First-principles data

We ran r²SCAN+U on monoclinic MnFeO4H [P21, No. 4] and found that its largest atomic moment is 3.90 μB, its magnetisation is 0.00 T and its lead of parallel spins over the best other order is -59.6 meV per magnetic atom.
When trigonal MgSiF6 [P312, No. 149] is calculated with GW (G0W0 from r²SCAN), the theoretical band gap is 13.72 eV.
When tetragonal B7C10N3 [P-4m2, No. 115] is calculated with r²SCAN, the bulk modulus is 366 GPa.
When CaBi2Cl2 [P-3m1] is calculated with HSE06, the theoretical band gap is 0.77 eV.
We ran r²SCAN+D4 on orthorhombic Hg4SF2 [Fmm2, No. 42] and found that its net magnetic moment is 0.00 μB/atom.
We ran r²SCAN on Co(OH)2 [Fdd2] and found that its largest atomic moment is 2.38 μB, its magnetisation is 0.00 T and its lead of parallel spins over the best other order is -23.6 meV per magnetic atom.
When rhombohedral La2GeBr2 [R-3m, No. 166] is calculated with r²SCAN+D4, the formation energy is -1.75 eV/atom.
We ran PBE on orthorhombic AuRb2Sb [Cmcm, No. 63] and found that its net magnetic moment is 0.00 μB/atom.
When cubic Co16W6Si7 [Fm-3m, No. 225] is calculated with r²SCAN, the density is 11.20 g/cm³ and the cohesive energy is 5.58 eV/atom.
When Na4LiF5 [I4/mmm] is calculated with r²SCAN, the net magnetic moment is 0.00 μB/atom.
We ran PBE on RbSbF6 [P63mc] and found that its volume is 33.4 Å³/atom.
We ran G0W0 from r²SCAN on cubic MoSBr [F-43m, No. 216] (start: r²SCAN) and found that its least direct gap by G0W0 from r2SCAN is 1.76 eV and its excess of the least direct gap over the band gap by G0W0 from r2SCAN is 0.00 eV.
We ran r²SCAN on tetragonal MgLa2Sb2 [P4/mbm, No. 127] and found that its net magnetic moment is 0.00 μB/atom.
When orthorhombic BaAs [Pnma, No. 62] is calculated with PBE, the theoretical band gap is 0.00 eV.
When cubic AlLiCs2F6 [Fm-3m, No. 225] is calculated with r²SCAN0, the theoretical band gap is 10.74 eV.
We ran PBE on TiRh3 [Pm-3m] and found that its formation energy is -0.63 eV/atom.